Calculated properties

* Fm-3m BaTe(100) on Cmcm Ta3N5(001): r²SCAN+rVV10 with HSE06 band edges valence offset (film less substrate) 0.858 eV, conduction offset (film less substrate) 0.666 eV
* P63/mmc Pt2Si3(0001) on Fm-3m Cu(111): r²SCAN+rVV10 work of separation 2.73 J/m², shortest distance across 2.23 Å, contact potential -0.775 eV
* interface of PbZrxTi1−xO3 (x = 0.75) with Sr0.5Pb0.5Hf0.75Ti0.25O3 on a (001) PbZr0.75Ti0.25O3 substrate: a dielectric-dependent hybrid with spin–orbit coupling hole barrier from the first layer into the second 0.0426 eV, calculated first layer's gap 3.23 eV, calculated second layer's gap 3.54 eV
* monoclinic Ta2O5(110) on tetragonal CuInSe2(101), lattice match 2: r²SCAN+rVV10 with HSE06 band edges valence offset (film less substrate) -2.71 eV, conduction offset (film less substrate) 1.23 eV
* C-type Dy2O3(110) on tetragonal InGaAs2(112) [zincblende (110)]: r²SCAN+rVV10 work of separation 0.730 J/m², shortest distance across 1.93 Å, interface dipole -1.80 eV
* hexagonal InN(0001)A on trigonal Hf2N2S(0001): r²SCAN+rVV10 work of separation 1.79 J/m², shortest distance across 1.87 Å
* trigonal Ge2Sb2Te5(0001) on cubic GaP(110): r²SCAN+rVV10 with HSE06 band edges valence offset (film less substrate) 0.497 eV, conduction offset (film less substrate) -1.38 eV
* trigonal Si3N4(10-10) on monoclinic SrNb2O6(010): r²SCAN+rVV10 with HSE06 band edges valence offset (film less substrate) 0.748 eV, conduction offset (film less substrate) 2.38 eV